orthorhombic Mg3Ga4Al in Pmma, No. 51 | r²SCAN | wavelength of the dip in R(λ): 510 nm | reflectivity at the bottom of the spectral dip: 80 %
orthorhombic Sc2Pt4GaSn in Amm2, No. 38 | r²SCAN | electric field gradient Vzz at Ga: 3.71 ×10²¹ V/m² | Ga quadrupolar asymmetry parameter ηQ: 0.75 | magnitude of the Ga quadrupole coupling constant: 15.3 MHz | highest NQR transition frequency for Ga: 8.35 MHz | electric field gradient Vzz at Sn: 15.7 ×10²¹ V/m² | Sn quadrupolar asymmetry parameter ηQ: 0.20
Hf6FeGe2 in P-62m | r²SCAN | electric field gradient Vzz at Fe: 2.65 ×10²¹ V/m² | Fe quadrupolar asymmetry parameter ηQ: 0.00 | electric field gradient Vzz at Ge: 2.87 ×10²¹ V/m² | Ge quadrupolar asymmetry parameter ηQ: 0.00 | magnitude of the Ge quadrupole coupling constant: 13.6 MHz | highest NQR transition frequency for Ge: 2.27 MHz
monoclinic AcScGeO5 in C2/c, No. 15 | r²SCAN | nearest-neighbour Ge–O distance: 1.76 Å | nearest-neighbour Sc–O distance: 1.98 Å | nearest-neighbour Ac–O distance: 2.37 Å
tetragonal RbNaZn2F6 in P4/mmm, No. 123 | r²SCAN | valence-band separation Ev1 − Ev2: 0.00 eV
monoclinic Ta4CTe5 in C2/m, No. 12 | r²SCAN | reflectance at 450 nm: 37 % | reflectance at 550 nm: 42 % | reflectance at 633 nm: 41 % | reflectance at 650 nm: 41 %
monoclinic K3Ba2AmO6 in C2/m, No. 12 | r2SCAN shifted to the HSE06 gap | n (λ = 589 nm, E nearly ⊥ ab): 1.87 | n (λ = 589 nm, E at 4° to a): 1.95 | refractive index at 589 nm for light polarized along b: 1.95
Ta3PtN in Cmcm | r²SCAN | ε2 at 3 eV excluding the intraband (Drude) term: 17 | ε2 at 5 eV excluding the intraband (Drude) term: 11
monoclinic Ba3Ti2VO9 in C2/m, No. 12 | r2SCAN+U | Ba 5p orbital occupancy per atom: 5.9 | band center ε_5p − E_VBM of occupied Ba states: -10.89 eV | Ti 3d orbital occupancy per atom: 2.0 | band center ε_3d − E_VBM of occupied Ti states: -3.81 eV | V 3d orbital occupancy per atom: 3.0 | band center ε_3d − E_VBM of occupied V states: -3.28 eV
tetragonal In2BiSe in I41/amd, No. 141 | r2SCAN+rVV10 | plasma frequency ωp: 5.06 eV | Fermi velocity vF (rms): 9.58 ×10⁵ m/s | ρλ: 19.6 ×10⁻¹⁶ Ω m² | lowest Drude plasma frequency: 4.72 eV | maximum plasma frequency: 5.22 eV | figure of merit ρλ along the optimal transport axis: 18.0 ×10⁻¹⁶ Ω m²
U3Au3Sn4 in I-43d | r²SCAN | average QTAIM charge of U: 1.57 e | average QTAIM charge of Au: -1.35 e | average QTAIM charge of Sn: -0.16 e
hexagonal Ca6CuSb2 in P-62m, No. 189 | r2SCAN+rVV10 | single-crystal elastic constant C11: 71.0 GPa | single-crystal elastic constant C12: 22.9 GPa | single-crystal elastic constant C13: 22.0 GPa | single-crystal elastic constant C33: 62.8 GPa | single-crystal elastic constant C44: 29.0 GPa
orthorhombic La3PtAg2 in Cmmm, No. 65 | r²SCAN | plasma frequency ωp: 3.57 eV | Fermi velocity vF (rms): 3.90 ×10⁵ m/s | ρλ: 16.5 ×10⁻¹⁶ Ω m² | lowest Drude plasma frequency: 3.06 eV | maximum plasma frequency: 4.02 eV | figure of merit ρλ along the optimal transport axis: 13.1 ×10⁻¹⁶ Ω m²
tetragonal Tl3Cd2F7 in I4/mmm, No. 139 | r2SCAN shifted to the HSE06 gap | long-wavelength limit of the optical refractive index n∞: 1.79 | high-frequency dielectric constant ε∞: 3.19 | index of refraction at 589 nm: 1.82 | Δn (long-wavelength limit): 0.016 | double refraction for 589 nm light: 0.017 | V-number: 30
orthorhombic RaCeAgSe3 in Cmcm, No. 63 | r2SCAN+rVV10 | electric field gradient Vzz at Ag: -2.66 ×10²¹ V/m² | Ag quadrupolar asymmetry parameter ηQ: 0.55 | electric field gradient Vzz at Ra: -0.89 ×10²¹ V/m² | Ra quadrupolar asymmetry parameter ηQ: 0.02
rhombohedral Y8SiTe4S3 in R-3m, No. 166 | r2SCAN+rVV10 (remark: metallic, and in good metals electrons carry most of the heat) | B/G: 1.61 | compressional wave velocity: 5.06 km/s | shear wave velocity: 2.95 km/s | vm: 3.27 km/s | Debye temperature: 332 K | minimal lattice thermal conductivity (k_min): 0.71 W/(m·K)